First-principles data

We ran r2SCAN on Co2TaSi (Fm-3m) and found that its heat of formation is -0.35 eV/atom.
We ran r2SCAN on VMnSi4 (Cmmm) and found that its heat of formation is -0.32 eV/atom.
We ran r2SCAN on Co2NiSi (Fm-3m) and found that its heat of formation is -0.25 eV/atom.
We ran PBE on Ba1 Ce3 N1 (Pm3̄m) and found that its heat of formation is -0.27 eV/atom.